We ran DLPNO-CCSD(T)/CBS//B3LYP-D4 plus ωB97M-V/SMD solvation on the aqueous reaction that forms 2 mol of Sn(OH)4 from 1 mol each of H2O and Sn(OH)3(OSn(OH)3) (undissociated molecules at 1 mol/L in pure water, no explicit solvent) (remark: checked against only a few measurements) and found that its Gibbs free energy of reaction at 25 °C is -8.0 kJ/mol.
We ran ωB97M-V/SMD//B3LYP-D4 on the aqueous reaction CH3C(O)OOH + SiF(OH)(SiH3)2 → CH3COOH + SiF(OH)(SiH3)(OSiH3) (undissociated molecules at 1 mol/L in pure water, no explicit solvent) (remark: checked against only a few measurements) and found that its Gibbs free energy of reaction at 25 °C is -550.8 kJ/mol and its ΔE_elec of reaction is -557.7 kJ/mol.
We ran DLPNO-CCSD(T)/CBS//B3LYP-D4 plus ωB97M-V/SMD solvation on the formation of H2O and Si(OH)(SiH3)3 from H2O2 and SiH(SiH3)3 in aqueous solution (undissociated molecules at 1 mol/L in pure water, no explicit solvent) (remark: checked against only a few measurements) and found that its Gibbs free energy of reaction at 25 °C is -401.8 kJ/mol.
When the formation of SiH3(NH2) and SiF(OH)(NHSiH3)2 from SiF(NHSiH3)3 and H2O in aqueous solution (undissociated molecules at 1 mol/L in pure water, no explicit solvent) is calculated with r2SCAN-D4/SMD//B3LYP-D4 (remark: checked against only a few measurements), the Gibbs free energy of reaction at 25 °C is -37.9 kJ/mol.